Simulation summary

SiCl on Ir(111), simulation cell of 1.03 nm² in the surface plane by optB88-vdW//rev-vdW-DF2 (remark: at best metastable in rev-vdW-DF2) -> mean formation energy per adsorbate (10.7 per nm², against SiH4(g), HCl(g) and H2(g)) -2.05 eV
N(CH3)2* on Al/Rh-terminated RhAl(110), simulation cell of 1.01 nm² in the surface plane by rev-vdW-DF2 (remark: not checked against measurements; the surface itself rearranges; a forced packing, past saturation) -> mean formation energy per adsorbate (6.9 per nm², against CH4(g), NH3(g) and H2(g)) 2.59 eV
C/RuSi(110) with mixed Ru/Si termination (CsCl-type), simulation cell of 0.97 nm² in the surface plane by rev-vdW-DF2 (remark: not checked against measurements) -> mean formation energy per adsorbate (1.0 per nm², against CH4(g) and H2(g)) 2.18 eV, mean formation energy per adsorbate (4.1 per nm², against CH4(g) and H2(g)) 2.45 eV
atomic F adlayer on the Si-terminated ZrSi2(021) surface (c < a < b), simulation cell of 0.92 nm² in the surface plane by optB88-vdW//rev-vdW-DF2 (remark: not checked against measurements; the surface itself rearranges; may be far too high, as forms that rebuild the surface were set aside) -> mean formation energy per adsorbate (15.3 per nm², against F2(g)) -4.09 eV, mean formation energy per adsorbate (17.5 per nm², against F2(g)) -4.04 eV, mean formation energy per adsorbate (18.6 per nm², against F2(g)) -4.00 eV
atomic Mo adlayer on Si-terminated hexagonal MoSi2(10-11), simulation cell of 1.07 nm² in the surface plane by r2SCAN+rVV10//rev-vdW-DF2 (remark: not checked against measurements) -> mean formation energy per adsorbate (0.9 per nm², against Mo(s)) 1.01 eV
NH2 on Mo(111), simulation cell of 1.2 nm² in the surface plane by RPBE//rev-vdW-DF2 -> mean formation energy per adsorbate (13.3 per nm², against NH3(g) and H2(g)) -0.13 eV, mean formation energy per adsorbate (17.5 per nm², against NH3(g) and H2(g)) 0.25 eV
an adlayer of atomic Co on Si-terminated CoSi2(111), 1.12 nm² cell by rev-vdW-DF2 (remark: not checked against measurements; the surface itself rearranges) -> mean formation energy per adsorbate (23.3 per nm², against Co(s)) 0.27 eV
an adlayer of dmap on Ni/Si-terminated NiSi(111), 1.16 nm² cell, dmap: 1-dimethylamino-2-propoxide by RPBE//rev-vdW-DF2 (remark: not checked against measurements; may be far too high, as forms that rebuild the surface were set aside) -> mean formation energy per adsorbate (5.2 per nm², against CH4(g), H2O(g), NH3(g) and H2(g)) 7.99 eV